Computed values

Crystal; Case; Method; Remark; Initial-state O 1s binding-energy shift (relative to its element's mean in the defect-free film) [eV]; Initial-state O 1s binding-energy shift (relative to the same atom without the defect) [eV]
InGaZnO4 (amorphous, low density, 4.75 g/cm³); "O atom (bonded to 1 In and 2 Zn; 3.22 Å from the defect) at an O vacancy (charge 0; the missing O was bonded to 2 In and 1 Ga; nearest metals In at 1.7 Å, Ga at 1.7 Å, In at 1.8 Å, Zn at 3.4 Å and In at 3.8 Å)"; r²SCAN; "not checked against measurements; a learned potential made the glass; with the core hole its sign may differ"; -0.62; -0.03
amorphous In-Ga-Zn oxide (In:Ga:Zn = 4:2:3); "O atom (bonded to 2 In and 1 Ga; to 1 In and 2 Ga without the defect; 3.43 Å from the defect) at interstitial H (charge +1; as a hydroxyl; nearest metals In at 2.7 Å, Ga at 2.7 Å, In at 2.8 Å, In at 2.8 Å and Ga at 3.2 Å)"; r²SCAN; "not checked against measurements; a learned potential made the glass; without the cell's charged background, about 0.2 eV higher per unit of positive charge; with the core hole its sign may differ"; 0.00; 0.24
amorphous mixed oxide of indium, gallium and zinc in the atomic proportions 2:3:1; "O atom (bonded to 2 Ga and 1 Zn; 1.96 Å from the defect) at an O vacancy holding one H (charge +1; as H on metal; the missing O was bonded to 1 In, 2 Ga and 1 Zn; nearest metals Ga at 2.0 Å, Ga at 2.2 Å, Zn at 2.2 Å, In at 2.6 Å and Ga at 2.9 Å)"; r²SCAN; "not checked against measurements; a learned potential made the glass; includes a lasting rearrangement of the glass; without the cell's charged background, about 0.2 eV higher per unit of positive charge; with the core hole its sign may differ"; 0.75; 0.97
amorphous In-Ga-Zn oxide (In:Ga:Zn = 3:1:2); "O atom (bonded to 2 In, 1 Ga and 1 Zn; 3.12 Å from the defect) at interstitial H (charge +1; as a hydroxyl; nearest metals In at 2.6 Å, In at 2.7 Å, Ga at 2.9 Å, In at 3.0 Å and Ga at 3.1 Å)"; r²SCAN; "not checked against measurements; a learned potential made the glass; without the cell's charged background, about 0.2 eV higher per unit of positive charge; with the core hole its sign may differ"; 0.65; 0.03
In2O3 (amorphous); "O atom (bonded to 3 In; 3.03 Å from the defect) at an O vacancy (charge +2; the missing O was bonded to 3 In; nearest metals In at 2.2 Å, In at 2.4 Å, In at 2.6 Å, In at 3.2 Å and In at 3.6 Å)"; r²SCAN; "not checked against measurements; a learned potential made the glass; without the cell's charged background, about 0.2 eV higher per unit of positive charge; with the core hole its sign may differ"; -0.27; -0.16
amorphous InGaO_x (In/Ga = 3/1); "O atom (bonded to 2 In and 1 Ga; 2.44 Å from the defect) at an O vacancy holding two H (charge 0; as two H on metals; the missing O was bonded to 1 In and 2 Ga; nearest metals Ga at 1.8 Å, In at 2.2 Å, Ga at 2.5 Å, Ga at 2.9 Å and Ga at 3.5 Å)"; r²SCAN; "not checked against measurements; a learned potential made the glass; with the core hole its sign may differ"; -0.96; 0.03